Compound & Symmetry & Case & Functional & Remark & Result & lab value \\
\hline
BaMgPdAl & R3m, #160 & (11$\bar{2}$0) surface, 6.7 Å thick & DFT-PBEsol & - & γ$_{surf}$ 0.82 J/m^2 & - \\
Sc$_{4}$RuRh$_{2}$Sn & R$\bar{3}$m, #166 & neutral Sc monovacancy (V$_{Sc}$) (11-fold site), 32-atom simulation cell & DFT (r2SCAN) & - & mean radial shift ⟨Δr⟩ of the defect's first neighbours (negative if inward) -0.173 Å; maximum host-atom displacement Δr$_{max}$ 0.577 Å & - \\
Hf2GaN & R-3m & Ta substituting for Hf, 1 in 14 & optB88-vdW & - & DOS within ~0.4 eV of E$_{F}$ 0.356 states/eV per atom & - \\
Sr$_{2}$Ag$_{4}$ZnAl$_{3}$ & P$\bar{4}$m2, #115 & Ge incorporated on the Al sublattice (Ge$_{Al}$) (4-fold site), substituted fraction x = 1/12 & DFT (r2SCAN) & - & cell parameter a 4.567 Å; length of lattice vector c 10.54 Å; doped-site bond distance d$_{avg}$, averaged over the 4 nearest neighbours 2.652 Å; volume change per atom -0.129 % & - \\
InGaAl4Sb6 & Pm & neutral Ga-on-Sb antisite (site 4 of 6), 48-atom cell & hybrid DFT (HSE06) & doubtful: the k-mesh, or the interpolation on it, may be too coarse & theoretical maximum gap around the Fermi energy 1.020 eV & - \\
Mg$_{2}$Rh & Cmcm, #63 & (110) surface, 12.4 Å thick & WC & - & DOS within ~0.2 eV of E$_{F}$ 0.389 states/eV per atom & - \\
CaFeGaO$_{4}$ & Cmcm, #63 & neutral O monovacancy (V$_{O}$) (4-fold site), 28-atom simulation cell & LDA+U & doubtful: the moment doesn't fit the electron count, so bands are partly filled on this k-mesh & theoretical maximum gap around the Fermi energy 0.811 eV; theoretical ε(lowest unoccupied) − ε(highest occupied) 0.000 eV & - \\
ditantalum silicide & I4/mcm, #140 & Pt incorporated on the Ta sublattice (Pt$_{Ta}$), substituted fraction x = 1/16 & DFT-PBEsol & - & DOS within ~0.4 eV of E$_{F}$ 0.569 states/eV per atom & - \\
In$_{3}$Au$_{2}$SbP$_{4}$ & Cm, #8 & - & DFT-PBEsol & - & formation enthalpy 0.05 eV/atom & - \\
CaAuBiSe3 & P21/m & (100) surface, 15.1 Å film & DFT (LDA) & - & ionization energy 4.96 eV & - \\
ordered YAs$_{0.75}$Sb$_{0.25}$ & Cmmm, #65 & - & mBEEF & - & DOS within ~0.4 eV of E$_{F}$ 0.093 states/eV per atom & - \\
SrNiSi$_{2}$ & - & thin film exposing the (11$\bar{2}$0) face, film thickness ~10 Å, plane indexed on the ordered lattice & DFT-PBEsol & - & WF 3.43 eV & - \\
ZrNb$_{3}$CN$_{3}$ & P3m1, #156 & neutral C monovacancy (V$_{C}$), 32-atom simulation cell & DFT (r2SCAN) & - & DOS within ~0.4 eV of E$_{F}$ 0.363 states/eV per atom & - \\
BaPdCuSb$_{2}$ & P4/nmm, #129 & (100) surface, 7.0 Å thick & hybrid DFT (HSE06) & - & theoretical bandgap 0.00 eV & - \\
Y6In2N & Fm-3m & Ge substituting for In, 1 in 8 & r2SCAN+SOC & - & DOS within ~0.4 eV of E$_{F}$ 0.764 states/eV per atom & - \\
NaCrSe$_{2}$ & P$\bar{3}$m1, #164 & - & r2SCAN0 & - & theoretical maximum gap around the Fermi energy 2.299 eV; theoretical ε(lowest unoccupied) − ε(highest occupied) 2.299 eV; largest on-site spin moment 3.187 μ_B & NaCrSe2 (R-3m): ordered moment = 2.36 μB (for Cr, powder neutron diffraction) \\
WNi$_{7}$ & P$\bar{6}$m2, #187 & Co incorporated on the Ni sublattice (Co$_{Ni}$) (site 3 of 3), substituted fraction x = 1/21 & r2SCAN+rVV10 & doubtful: a missing or small moment may come from starting with too little spin, or none & substitutional energy 0.38 eV & - \\
HfZrTiTe6 & P3m1 & neutral Te vacancy (site 1 of 6), 36-atom cell, from the pure elements & PET-OMAD-S (machine-learned potential) & doubtful: it includes the strain energy of another functional's geometry & E$_{f}$ 2.81 eV & - \\
ordered Mg$_{0.25}$Cd$_{0.75}$Se$_{0.25}$Te$_{0.75}$ & Amm2, #38 & As incorporated on the Se sublattice (As$_{Se}$), substituted fraction x = 1/4 & DFT-PBEsol & - & substitutional energy 1.87 eV & - \\
GeSi$_{2}$O$_{6}$ & C2/c, #15 & (010) surface, 11.1 Å thick & vdW-DF3-opt1 & - & electron affinity χ 3.62 eV & - \\
Mg$_{4}$IrCu & I422, #97 & Cd incorporated on the Mg sublattice (Cd$_{Mg}$), substituted fraction x = 1/32 & hybrid DFT (HSE06) & - & DOS within ~0.4 eV of E$_{F}$ 0.202 states/eV per atom & - \\
stannite Cu2HgGeS4 & I-42m & As substituting for Hg, 1 in 4 & DFT (LDA) & doubtful & net spin magnetisation per cell 0.004 μ_B; largest on-site spin moment 0.001 μ_B & - \\
Ti$_{3}$Ge$_{2}$ & P4/mbm, #127 & (100) surface, 13.5 Å thick & MS0 & - & DOS within ~0.2 eV of E$_{F}$ 0.947 states/eV per atom & - \\
CoGa$_{2}$Al$_{6}$ & Immm, #71 & (110) surface, 13.5 Å thick & DFT (r2SCAN) & - & γ$_{surf}$ 1.04 J/m^2 & - \\